Computed values

reaction Ru(CH3)Cp(CO)2* → Ru(cyclo[CCHCHCHCH])(CH3)(CO)2* + H* on Ru(0001) precovered with 10.1 O per nm², 1.59 nm² cell
functional: optB88-vdW//rev-vdW-DF2
remark: the same calculation in rev-vdW-DF2 missed its lab check on clean surfaces' barriers
forward activation barrier from the adsorbed reactant: 1.20 eV

decomposition of surface-bound N$_2$H$_4$ to surface-bound NH$_2$NH and hydrogen adatom on Rh(100)
functional: RPBE//rev-vdW-DF2
forward activation barrier from the adsorbed reactant: 0.87 eV
saddle-point energy with respect to the gaseous reactant: 0.11 eV